Crystal  Symmetry  System  Method  Remark  Bulk modulus [GPa]  expt.
Bi2O2Se  I4/mmm, #139  -  PW91  -  74  -
Mg2Zn2S3Se  P3m1  on the lattice of Cd2Zn2S3Se  SevenNet-l3i5 (machine-learned potential)  -  44  -
ZrO2  P42/nmc, #137  -  PET-OMat-S (machine-learned potential)  -  169  ZrO2 (phase not stated): bulk modulus = 212 GPa
ordered GaTe0.25Se0.25S0.5  Pm, #6  -  PET-OMat-S (machine-learned potential)  -  31  -
ordered CuAl0.5Ga0.5O2  P-3m1, #164  -  MACE-MPA-0 (machine-learned potential)  -  151  -
Fe6PtNi  P4/mmm  -  EAM (force field)  doubtful: it relaxed to a cell whose proportions differ from the given one's by over 8%  193  -
ordered GaSe0.75S0.25  P3m1, #156  -  PBE+D3(BJ)  -  32  -
CaPd5  P6/mmm, #191  -  DFT-PBE  -  116  -
As  Pm-3m  -  PBE+D3  -  81  As (R-3m): bulk modulus = 59 GPa
ordered Cd0.2Hg0.8S0.8Te0.2  R3m, #160  -  Stillinger-Weber (force field)  -  61  -
In3P2Sb  Imm2, #44  on the lattice of In3As2Sb  MACE-MPA-0 (machine-learned potential)  -  36  -
K2Na2OI2  I4/mmm  -  SevenNet-l3i5 (machine-learned potential)  -  17  -